formula & space group & method & result \\
\hline
VHf2SSe5 & P3m1, trigonal & TM & DOS near E_F (about ±0.2 eV) 0.311 states/eV per atom; spin polarization around the Fermi energy 73.55 %; largest local magnetic moment (spin contribution) 1.325 μ_B \\
SnCu2SrSb2 & P-3m1, trigonal & MS-PBEl & DOS near E_F (about ±0.2 eV) 0.184 states/eV per atom \\